{"compound": "GaS4V2", "space_group": "I41/amd, tetragonal", "system": "-2% uniaxial strain along [110]", "method": "PET-OMat-S (machine-learned potential)", "strain energy E_s [meV atom⁻¹]": 2.088, "uniaxial stress (tension positive) [GPa]": -1.722}
{"compound": "Ba2SnO2Se2", "space_group": "P21/m", "method": "SevenNet-0 (machine-learned potential)", "ΔH_f [eV/atom]": -1.83}
{"compound": "CdS4SiTl2", "space_group": "I-42m, tetragonal", "system": "on the lattice of Tl2CdGeS4", "method": "r2SCAN", "B_0 [GPa]": 31}
{"compound": "CdPb2S4Sn", "space_group": "I4/mmm, tetragonal", "method": "r2SCAN", "density [g cm⁻³]": 6.497, "⟨d_NN⟩ [Å]": 2.760, "lattice parameter a [Å]": 5.854, "unit-cell edge length c [Å]": 23.08}
{"compound": "LaOSc", "space_group": "P4/nmm, tetragonal", "method": "MACE-MPA-0 (machine-learned potential)", "Hill shear modulus [GPa]": 13.93, "E_Hill [GPa]": 37.32, "C11 [GPa]": 67.96, "C12 [GPa]": 43.39, "C13 [GPa]": 22.31, "C33 [GPa]": 49.76}
{"compound": "bismuth telluride", "space_group": "P-3m1, trigonal", "method": "PBEsol+D3(BJ)", "hole effective mass m_h* harmonically averaged over directions [mₑ]": 0.450, "lab value": "Bi2Te3 (R-3m): hole mass 0.21 m_e (300 K)"}
{"compound": "Co9ZnGa2", "space_group": "P4/mmm", "method": "PBEsol+DMFT", "largest long-lived d-shell local moment in the paramagnetic state [μB]": 0.894, "largest equal-time local magnetic moment of any d shell [μB]": 1.591, "quasiparticle mass enhancement": 2.547}
{"compound": "Au9Li", "space_group": "Pmmm", "method": "PET-MAD-S 1.6 (machine-learned potential)", "lowest q = 0 optical phonon frequency ν_opt (minus sign if imaginary) [cm^-1]": 20.10}
{"compound": "AsITe", "space_group": "Pm, monoclinic", "system": "Pm order with 67% unlike pairs", "method": "rev-vdW-DF2", "mean atomic volume [Å³/atom]": 32.3}
{"compound": "IrMn3RhSe8", "space_group": "Cm, monoclinic", "method": "vdW-DF", "remark": "not the ground state", "magnetic moment [μB/atom]": 0.84}
{"compound": "Ba2O4Tc", "space_group": "I4/mmm, tetragonal", "method": "MACE-MPA-0 (machine-learned potential)", "remark": "without LO-TO splitting", "top zone-centre optical mode [cm^-1]": 464}
{"compound": "Cd4HgTe6Zn", "space_group": "P3m1, trigonal", "method": "PET-OMAD-S (machine-learned potential)", "B_0 [GPa]": 41}